r²SCAN+rVV10 predicts that the band of the torsion of OH bonded to Si (one mode per cell) at the reacting site after the step O-H* + Mo(NMe2)4 → O-Mo(NMe2)3* + HNMe2 on hydroxylated α-cristobalite SiO2(101) (single silanols, 4.9 OH/nm²) (1.6 nm² cell) (remark: such values missed their lab check in r2SCAN+rVV10; the product may have lower forms) has a ν̃_harm of 865 1/cm and a harmonic frequency ω of the deuterated analog (D for H) of 630 1/cm. r²SCAN+rVV10 gives a gain peak (mostly the symmetric C-H stretch of CH3 bonded to Al) in the infrared difference spectrum (after less before, reacting groups only, field normal to the surface, 20 cm-1 line width) of the step AlHMe2 → AlMe2* + H* on uncovered (110) face of molybdenum (1.1 nm² cell) (remark: such values missed their lab check in r2SCAN+rVV10; the product may have lower forms) a ν̃_harm of 2998 1/cm. RPBE at r²SCAN's lattice gives a N_O center in orthorhombic HfO2 [Pca2_1] (charge +1, at a 3-fold site of O, C1 symmetry, local vibrational mode: the only one) (remark: its lab check passed, but had no case like this; may lie within the host's longitudinal optical band) a ν_harm of 783 1/cm. r²SCAN+rVV10 gives the band of the bend of SiH bonded to Ge and two Si (2 modes per cell) beside the reacting site before the step SiH2Cl2(g) → SiH2Cl* + Cl* (at two bonded surface atoms (bare Ge and bare Ge)) on H-terminated Si(110) (apart from the reaction site) (1.3 nm² cell) an ω_harm (intensity-weighted mean) of 614 1/cm and a harmonic frequency ω of the deuterated analog (D for H) of 454 1/cm. rev-vdW-DF2 predicts that the band of the antisymmetric deformation of CH3 bonded to C (mixed with the scissor of CH2 bonded to C and N; 2 modes per cell) at the reacting site after the step N-Hf(NH2)(NEtMe)2* + NH3 → N-Hf(NH2)2(NEtMe)* + HNEtMe (earlier: Hf(NEtMe)4 binds at N-H and loses NEtMe as HNEtMe, then NH3 replaces the grafted group's NEtMe with NH2, releasing HNEtMe) on (0001) face of beta-Si3N4 carrying 6.0 NH2 sites and 6.0 NH sites per nm² (1.5 nm² cell) (remark: such values missed their lab check in r2SCAN+rVV10; the product may have lower forms) has an ω_harm (intensity-weighted mean) of 1442 1/cm. RPBE at r²SCAN's lattice gives a F_i-Ge_Ga pair in alpha-GaN (charge 0, Cs symmetry, local vibrational mode: the 3rd highest of 8 found about its light atoms, mostly of atoms other than the defect's F) (remark: further local modes may be missing) a ν_harm of 781 1/cm.